{"compound": "tetragonal Mg3Au4Al intermetallic", "space_group": "P4/mmm", "method": "r²SCAN+D3(BJ)-ATM+SOC", "average volume per atom [Å³ per atom]": 17}
{"compound": "monoclinic Na2CdThTe4 (sodium cadmium thorium telluride)", "space_group": "P2/m", "method": "DFT-PBEsol", "wavenumber of the lowest-lying optical phonon at the Brillouin zone centre (negative if imaginary) [cm⁻¹]": 23.06}